{"compound": "Hg2SrPAs", "space_group": "#99", "method": "r2SCAN meta-GGA", "E_f [eV atom⁻¹]": -0.33}
{"compound": "SnGe2Se3", "space_group": "#8", "method": "r2SCAN meta-GGA", "remark": "doubtful: it includes the strain energy of another functional's geometry", "E_f [eV atom⁻¹]": -0.24}
{"compound": "CuCaS2", "space_group": "#123", "method": "DFT (PBE)", "E_f [eV atom⁻¹]": -1.01}
{"compound": "ZnSiN2", "space_group": "P-6m2", "method": "DFT-LDA", "remark": "doubtful: it includes the strain energy of another functional's geometry", "E_f [eV atom⁻¹]": 0.22}
{"compound": "Pb3CoTa2O9", "space_group": "Cmm2", "method": "PBE+U", "E_f [eV atom⁻¹]": -2.32}
{"compound": "InRuCe2O6", "space_group": "#123", "method": "SevenNet-0 (machine-learned potential)", "E_f [eV atom⁻¹]": -1.97}
{"compound": "WVC2", "space_group": "#187", "method": "DFT (PBEsol)", "E_f [eV atom⁻¹]": -0.16}
{"compound": "Al6CuNi4Pt", "space_group": "#6", "method": "DFT (PBE)", "E_f [eV atom⁻¹]": -0.63}
{"compound": "ZnPb2SeTe2", "space_group": "#156", "method": "DFT (PBE)", "remark": "doubtful: it includes the strain energy of another functional's geometry", "E_f [eV atom⁻¹]": -0.35}
{"compound": "Mg4YSr", "space_group": "#186", "method": "PET-OMat-S (machine-learned potential)", "E_f [eV atom⁻¹]": -0.06}
{"compound": "lithium indium oxide (LiInO2)", "space_group": "#166", "method": "DFT (PBEsol)", "E_f [eV atom⁻¹]": -1.81}
{"compound": "Ga2In2S3Se", "space_group": "#6", "method": "PBE+D3(BJ)", "remark": "doubtful: it includes the strain energy of another functional's geometry", "E_f [eV atom⁻¹]": -0.60}
{"compound": "Ga4AlP5", "space_group": "I-4m2", "method": "DFT (PBEsol)", "remark": "doubtful: it includes the strain energy of another functional's geometry", "E_f [eV atom⁻¹]": -0.43}
{"compound": "BAlAsSb", "space_group": "P3m1", "method": "DFT (PBE)", "E_f [eV atom⁻¹]": 0.04}
{"compound": "C2SiN4", "space_group": "#6", "method": "PW91", "remark": "doubtful: it includes the strain energy of another functional's geometry", "E_f [eV atom⁻¹]": 0.31}
{"compound": "NiW2", "space_group": "Fm-3m", "method": "DFT (PBEsol)", "E_f [eV atom⁻¹]": 0.80}
{"compound": "elpasolite InKRb2F6", "method": "DFT-LDA", "remark": "doubtful: it includes the strain energy of another functional's geometry", "E_f [eV atom⁻¹]": -3.09}
{"compound": "ZnCdMgS3", "space_group": "#156", "method": "PET-MAD-S 1.6 (machine-learned potential)", "E_f [eV atom⁻¹]": -1.04}
{"compound": "SnHfO4", "space_group": "#166", "method": "SevenNet-l3i5 (machine-learned potential)", "E_f [eV atom⁻¹]": -2.42}
{"compound": "RuTiBa2O6", "space_group": "#123", "method": "SevenNet-0 (machine-learned potential)", "E_f [eV atom⁻¹]": -2.46}
{"compound": "Pd10LaNa", "space_group": "#191", "method": "PET-OMat-S (machine-learned potential)", "E_f [eV atom⁻¹]": -0.30}
{"compound": "InScY2N4", "space_group": "#47", "method": "DFT (PBEsol)", "remark": "doubtful: it includes the strain energy of another functional's geometry", "E_f [eV atom⁻¹]": -1.34}
{"compound": "ZrSiC2", "space_group": "#156", "method": "DFT (PBE)", "E_f [eV atom⁻¹]": -0.07}
{"compound": "GaIn5P6", "space_group": "#6", "method": "DFT (PBE)", "E_f [eV atom⁻¹]": -0.26}
{"compound": "TiP-type molybdenum monocarbide", "method": "PET-OMat-S (machine-learned potential)", "E_f [eV atom⁻¹]": -0.12, "measured": "MoC (phase not stated): formation enthalpy -8.368 kJ/mol (298 K)"}
{"compound": "Fe7BaO9", "space_group": "#25", "method": "PBE+U", "E_f [eV atom⁻¹]": -1.47}
{"compound": "Mn4ScNaAs4", "space_group": "#12", "method": "DFT (PBEsol)", "E_f [eV atom⁻¹]": -0.38}
{"compound": "Bi4Li12SO11", "space_group": "#38", "method": "PBE+D3(BJ)", "remark": "doubtful: it includes the strain energy of another functional's geometry", "E_f [eV atom⁻¹]": -1.56}
{"compound": "CuNiRu", "space_group": "#42", "method": "r2SCAN meta-GGA", "remark": "doubtful: it includes the strain energy of another functional's geometry", "E_f [eV atom⁻¹]": 0.34}
{"compound": "GaSBr", "space_group": "#59", "method": "SevenNet-0+D3(BJ) (machine-learned potential)", "E_f [eV atom⁻¹]": -0.84}
{"compound": "SiSn", "space_group": "#194", "method": "r2SCAN meta-GGA", "E_f [eV atom⁻¹]": 0.49}
{"compound": "SnTiPbSrO6", "space_group": "#25", "method": "r2SCAN meta-GGA", "E_f [eV atom⁻¹]": -2.50}